First-principles data

DFT (PBEsol) run on (0001) face of beta-Si3N4 carrying 6.0 NH2 sites and 6.0 NH sites per nm², band of the N-H stretch of hydrogen-bonded NH bonded to two Si (the higher in wavenumber of 2 such; one mode per cell) at the reacting site after the step N-H* + SiCl4 → N-SiCl3* + HCl, 1.5 nm² cell (remark: such values missed their lab check in r2SCAN+rVV10; the product may have lower forms) finished: band position (harmonic approximation) = 3040 cm⁻¹
rev-vdW-DF2 run on reaction SiH2I2* → SiHI2* + H* on Si-terminated MnP-type RhSi(011) (axes b < a < c) precovered with 4.4 PF3 per nm², 1.58 nm² cell (remark: not checked against measurements) finished: ΔE_r (each adsorbed species calculated separately) = -0.16 eV
r2SCAN+rVV10 run on amorphous Si4O5N2, reaction Si-O + HCl → Si-Cl + H-O of one molecule with one Si-O bond, at one 1.62 Å bond picked as typical, with the attacked Si bonded to 3 O and 1 N, and the leaving O to 2 Si at an angle of 124° to the bond, before the molecule comes (remark: a learned potential made the glass) finished: Bader atomic charge Q of the attacked silicon centre = 3.23 e, partial charge (Bader) on the leaving O = -1.63 e
HSE06 hybrid DFT run on C vacancy near the Al2O3/4H-SiC(0001) interface, 4.0 Å into the 4H-SiC from interface 1, the Si face, (0001), of 4H-SiC against Al2O3, at a site bonded to 4 Si, Fermi level at the VBM of 4H-SiC, against graphite (remark: one site in one model; not checked against measurements) finished: formation energy (q = +2) = 1.62 eV, formation energy (q = +1) = 3.13 eV, formation energy (q = 0) = 4.71 eV, formation energy (q = -1) = 7.49 eV, formation energy (q = -2) = 10.30 eV
r2SCAN on HSE06 geometries run on hafnon (hafnium silicate), Ni on the Hf site (Ni_Hf), charge 0, spin 1, about C1 symmetry, nucleus: O with 1 Si at 1.61 Å, 1 Ni at 2.02 Å and 1 Hf at 2.08 Å, 2.02 Å from the atom with the most spin finished: C_Q(¹⁷O) = -2.92 MHz, integrated spin magnetization in the atom's Voronoi volume = 0.064 electrons
r2SCAN on r2SCAN+rVV10 geometries run on a free-standing (011) film of 8 cation layers cut from polar orthorhombic (Pca21) Hf0.5Zr0.5O2, polar axis c, Hf and Zr in alternate planes, at +1.5% biaxial strain, bare (remark: not checked against measurements; includes the effect of the field from its faces' net charge; it may have no barrier to the lower form; only metastable) finished: slab excess energy over the equally strained bulk, divided by the combined area of both faces = 1.865 J m-2, relative energy (unstrained monoclinic P21/c bulk taken as zero) = 627.7 meV per cation
r2SCAN meta-GGA run on amorphous 2:1:2 indium-gallium-zinc oxide, O atom (bonded to 2 In and 2 Zn at 1.97 to 2.18 Å), defect-free, quenched sample 7 (remark: such values missed their lab check; a learned potential made the glass) finished: C_Q (e²qQ/h) of ¹⁷O = -1.86 MHz, electric field gradient asymmetry parameter = 0.76
HSE06 on r2SCAN geometries run on amorphous 1:1:4 indium-gallium-zinc oxide, Zn atom (bonded to 4 O at 1.86 to 2.12 Å), defect-free, quenched sample 6 (remark: such values missed their lab check; a learned potential made the glass) finished: ⁶⁷Zn quadrupolar coupling constant C_Q = -28.6 MHz
r2SCAN+rVV10 run on hydroxylated m-HfO2(001) surface with 7.6 nm⁻² of bridging OH, reaction O-H* + O-AlMe2* → (O)2AlMe* + CH4 (later ligand exchange; following O-H* + AlMe3 → O-AlMe2* + CH4; the grafted Al is bonded to two O and one OH of the surface), 1.06 nm² cell finished: pre-reaction HOMO level of the slab relative to E_vac = -6.19 eV, slab ε_LUMO referenced to the vacuum level (before reaction) = -2.39 eV, change in the supercell dipole moment along the outward surface normal from the pre-reaction surface to the TS = 0.13 e Å
rev-vdW-DF2 run on reaction Ru(EtCp)(dmpd)* → Ru(CH3C(CH)CHC(CH2)CH3)(EtCp)* + H* on Ru(10-15) precovered with 5.9 NH per nm², 1.69 nm² cell, dmpd: 2,4-dimethylpentadienyl (remark: the layer rearranges into a higher form than its reference, and a lower one may exist; the search may have missed a lower arrangement of the layer) finished: d_TS(C-H), breaking bond = 1.55 angstrom, ν_imag of the transition state (magnitude, slab frozen) = 819 cm⁻¹, q_ads(TS), net Bader charge = -0.43 e, zero-point energy contribution to the forward activation barrier = -0.10 eV
optB88-vdW//rev-vdW-DF2 run on decomposition of adsorbed SiCl4 to adsorbed SiCl3 and adsorbed Cl on silicon-terminated CoSi2(111) with 16.1 preadsorbed silicon atoms per square nanometer, 1.12 nm² cell (remark: the same calculation in rev-vdW-DF2 missed its lab check on clean surfaces' barriers; it binds differently on the clean surface) finished: change in apparent activation energy relative to the clean surface, both measured from the gas phase = -0.34 eV
TASK on r2SCAN geometries run on AlP (F-43m) with Zn on 3.12% of the Al sites (7.6×10²⁰ cm⁻³), periodic array of neutral dopants, at the undoped r2SCAN lattice, no spin-orbit coupling (remark: not checked against measurements) finished: number of delocalised holes introduced per dopant = 1
transition-state theory on PBEsol with r2SCAN+rVV10's prefactor run on lone Mn atom adsorbed on Ag(111) with both in-plane lattice constants expanded by 3% (remark: not checked against measurements; only a scale, as the barrier is under 3 kT) finished: surface-diffusion hop rate per path, lowest-barrier direction, 25 °C = 2.2e+11 s⁻¹, surface-diffusion hop rate per path, lowest-barrier direction, 100 °C = 3.3e+11 s⁻¹, surface-diffusion hop rate per path, lowest-barrier direction, 250 °C = 5.3e+11 s⁻¹, surface-diffusion hop rate per path, lowest-barrier direction, 400 °C = 6.8e+11 s⁻¹
HSE06 hybrid DFT run on C (space group Fd-3m), Zr on C's site, charge +1, spin 1/2, about Cs symmetry, nucleus: Zr with 12 C at 1.90 to 2.65 Å, part of the defect, 1.9 Å from the atom with the most spin (remark: the isotropic part is numerically unsure by about 3 MHz; the isotropic part lacks core polarization) finished: isotropic hyperfine parameter a for zirconium-91 = 28.1 MHz
DFT (PBEsol) run on α-cristobalite SiO2(101) slab bearing 4.9 single silanols (≡Si-OH) per square nanometer of surface, band of the bend of OH bonded to Si (mixed with the Si-O stretch of OH bonded to Si; motion of the slab's own bonds; the lower in wavenumber of 2 such; 2 modes per cell) at the reacting site after the step O-SiMe3* + MoO2Cl2 → O-MoO2Cl* + SiMe3Cl (earlier: SiMe3(NMe2) binds at O-H and loses NMe2 as HNMe2), 1.6 nm² cell (remark: not checked against measurements; the product may have lower forms; less sure, as it couples to atoms that were held) finished: out-of-plane IR intensity per cell = 4.4 km/mol
ωB97M-V//ωB97X-D3(BJ) run on reaction of GeCl4 with CH3C(O)OH to form GeCl3OC(CH3)(O) and HCl in the gas phase (remark: this method missed its lab check on activation energies) finished: activation enthalpy ΔH‡ at 298 K for the singlet pathway from isolated reactants = 59.1 kJ mol⁻¹